Simulation summary

compound	symmetry	case	method	remark	result
Fe₈TiY₃	Cm	Zn dopant on a Fe site (Zn_Fe) (site 2 of 4), 1 in 24	r²SCAN	doubtful	unit cell dimension a 8.877 Å; cell parameter along the b axis 5.123 Å; length of lattice vector c 8.919 Å; average distance from the dopant site to its 6 nearest neighbors 2.674 Å; relative change in volume per atom 0.784 %
SrTaNO2	I4cm	C substituting for N, 1 in 8	LDA	doubtful: it includes the strain energy of another functional's geometry	substitution energy 5.24 eV